DFT results

| crystal | theory | remark | 200 °C forward rate constant, log10(k/s⁻¹) | 300 °C forward rate constant, log10(k/s⁻¹) | 400 °C forward rate constant, log10(k/s⁻¹) | log10 of the backward rate constant in site⁻¹ s⁻¹ at 300 °C and unit coverages | log10 of the reactive sticking coefficient at 300 °C |
|---|---|---|---|---|---|---|---|
| AlCl₃(ads) → AlCl₂(ads) + Cl(ads) on the Ir(111) surface | harmonic transition-state theory on optB88-vdW//rev-vdW-DF2 | the same calculation in rev-vdW-DF2 missed its lab check on barriers | 9.1 | 9.8 | 10.2 | 9.9 | 0.0 |